Calculations on TaNbPN (P1) with PBE (remark: doubtful: it includes the strain energy of another functional's geometry) yield an energy of mixing from TaNbP2 and TaNbN2 in the Imm2 structure of 332.8 meV/atom.
With PBE, we obtain for Ta2Nb2P3N (C2) (remark: doubtful: it includes the strain energy of another functional's geometry) an energy of mixing from TaNbP2 and TaNbN2 in the Imm2 structure of 207.3 meV/atom.